Calculated properties

a-SiO2 slab with 4.1 surface OH per nm², reaction Mo(CO)6 → Mo(CO)5* + CO at a full inhibitor layer of (dimethylamino)trimethylsilane (bound by SiMe3(NMe2) + H* → SiC3H9* + C2H7N; 2.8 per nm²), less one molecule per cell,, 1.45 nm² cell / r²SCAN+rVV10 (remark: one patch of a glass that a learned potential made; the slab has a lower form) / Bader net atomic charge of the reacting O at the saddle point -1.68 e / Bader net atomic charge of the reacting Mo at the saddle point 1.42 e / Bader net atomic charge of the reacting C at the saddle point 1.17 e